Compound & Symmetry & System & Functional & Result \\
\hline
Ga$_{4}$BP$_{5}$ & I$\bar{4}$m2 & - & PET-MAD-S 1.6 (machine-learned potential) & volume 18.3 Å³ per atom \\
magnesite (MgCO3) & R-3c & at 5 GPa & HSE06 & calculated smallest direct gap 7.576 eV \\